Calculated properties

* F/Si(100)-(2×1) (1 ML, one F per dimer atom), surface Si atom (bonded to 3 Si, and to Si of the adsorbate; 1.5 Å below the adsorbate-free surface's top heavy atom) beside reacted Si2H6 (split into H4Si (with no bond to the surface) and FH2Si (with F from the slab, on Si)), adsorbed at an areal density of 0.85/nm²: r²SCAN ΔSCF on r²SCAN+rVV10 geometries (remark: its lab check passed, but had no case like this; other products may be lower) core-level Si 2p3/2 binding energy (from the vacuum level of the adsorbate-free surface, calibrated to one measured line) 105.46 eV, core-level Si 2p3/2 binding-energy shift (relative to the substrate's own line) -0.08 eV, initial-state part of the Si 2p3/2 shift (relative to the substrate's own line) -0.23 eV, final-state (screening) part of the Si 2p3/2 shift (relative to the substrate's own line) 0.15 eV
* amorphous In-Ga oxide (In:Ga = 1:5), In atom (neighbours O at 2.05, 2.11, 2.14, 2.14, 2.25 and 2.48 Å; nearest metal Ga at 3.11 Å), defect-free, quenched sample 6: r²SCAN ΔSCF (remark: not checked against measurements; a learned potential made the glass) core-level In 3d binding-energy shift (relative to its element's mean in the defect-free film) 0.05 eV